DFT results

| crystal | case | functional | remark | ΔE_diss(0 K) [eV] |
|---|---|---|---|---|
| gas-phase dissociation SiH3(iPr) → SiH3 + iPr | - | ωB97M-V//ωB97X-D3(BJ) | not checked against measurements | 3.46 |
| splitting of a free SbH₂(SH) molecule into neutral SbH(SH) and H fragments | - | CCSD(T)//ωB97X-D3(BJ) | not checked against measurements | 2.66 |
| gas-phase dissociation Ti(SiH3)(OMe)3 → Ti(SiH3)(OMe)2 + OCH3 | - | PBE0-D3(BJ)//ωB97X-D3(BJ) | not checked against measurements | 4.19 |
| splitting of a free SbO₂Br molecule into neutral SbOBr and O fragments | - | B2GP-PLYP-D3(BJ)//ωB97X-D3(BJ) | not checked against measurements | 2.20 |
| splitting of a free RuH₂(CO)₂ molecule into neutral RuH(CO)₂ and H fragments | - | CCSD(T)//ωB97X-D3(BJ) | not checked against measurements | 3.02 |
| gas-phase dissociation SiH3(dmp) → SiH3 + dmp | dmp: 3-dimethylaminopropyl | CCSD(T)//ωB97X-D3(BJ) | not checked against measurements | 3.66 |
| gas-phase dissociation Nb(NMe2)3 → Nb(NMe2)2 + NMe2 | - | r2SCAN-D4//ωB97X-D3(BJ) | not checked against measurements | 3.17 |
| gas-phase dissociation GeH2(py) → GeH2 + pyridine | py: pyridine | B2GP-PLYP-D3(BJ)//ωB97X-D3(BJ) | not checked against measurements | 1.12 |
| splitting of a free SiI₂ molecule into neutral SiI and I fragments | - | B2GP-PLYP-D3(BJ)//ωB97X-D3(BJ) | not checked against measurements | 2.84 |
| splitting of a free AlCl(PH₃) molecule into neutral Al(PH₃) and Cl fragments | - | CCSD(T)//ωB97X-D3(BJ) | not checked against measurements | 4.98 |
| gas-phase dissociation Mo(NMe2)3 → Mo(NMe2)2 + NMe2 | - | B2GP-PLYP-D3(BJ)//ωB97X-D3(BJ) | not checked against measurements | 3.25 |
| the gas-phase dissociation TiCl(OH)2 → Ti(OH)2 + Cl | - | B2GP-PLYP-D3(BJ)//ωB97X-D3(BJ) | not checked against measurements | 4.82 |